DFT results

Q: What does r²SCAN-L give for a free-standing 2D crystal of monoclinic WMoSe2Te2 [Cm, no. 8] (number of layers: 1)?
A: The hole effective mass mh* harmonically averaged over directions is 0.573 m_e.

Q: What does HSE06 give for InAl2As3 [Pmn21]?
A: The formation enthalpy is -0.5 eV per atom.

Q: What does vdW-DF3-opt2 give for the point defect Mg_In (site 4 of 4) in trigonal In4Ga2N3As3 [P3m1, no. 156] (1/16 substitution) (remark: doubtful: it includes the strain energy of another functional's geometry)?
A: The energy of substitution is -1.3 eV.

Q: What does HSE06 give for a (010)-oriented surface of orthorhombic In2AlNP2 [Imm2, no. 44] (d_slab = 9.8 Å)?
A: The conduction band minimum below the vacuum level is 4.1 eV.

Q: What does PBEsol give for a (110)-oriented surface of tetragonal Ti5Pd3 [P4/mmm, no. 123] (d_slab = 10.2 Å)?
A: The surface energy is 2.1 J/m^2.

Task: estimate the PBEsol+DMFT result for the (100) surface of CoPdNi2 [I-4m2] (3.6 Å film).
Answer: largest screened d-shell local moment in the paramagnetic phase 1.794 μB and maximum instantaneous local moment of a d shell 1.928 μB

Task: estimate the PBEsol result for the point defect Al_Pt in monoclinic LaPt2PdSi2 [C2/m, no. 12] (1/8 substitution).
Answer: density of states within about 0.4 eV of the Fermi energy 0.485 states/eV per atom

Task: estimate the r²SCAN+SOC result for orthorhombic Nb3WMo8 [Immm, no. 71].
Answer: density of states within about 0.4 eV of the Fermi energy 0.494 states/eV per atom